DFT results

Co(CH2CHCH2)(CO)3* → Co(CH2CHCH2)(CO)2* + CO* over CoSi(100) terminated by Co and Si, CH2CHCH2 precoverage 2.6 nm⁻², 1.56 nm² of surface per periodic cell
functional: optB88-vdW//rev-vdW-DF2
remark: the same calculation in rev-vdW-DF2 missed its lab check on clean surfaces' barriers; the barrier may be too high, as the path starts above the reactants' lowest state
activation energy from the adsorbed reactant: 0.87 eV

β-Si3N4, O-for-N substitution paired with a N vacancy, N sites with 3 Si ligands, mean bond length 1.73 Å, and 3 Si ligands, mean bond length 1.74 Å, net spin moment 0 μB when the charge is +2 and 1 μB when it is +1, metastable geometry at charge +1
functional: HISS
remark: one charge is never the lowest (negative U); the pair isn't bound at some charges; such values missed their lab check
emission FWHM at 0 K for electron capture in charge state +2: 0.57 eV
0 K emission peak width (FWHM) for capture of a VBM hole by the +1 charge state: 0.57 eV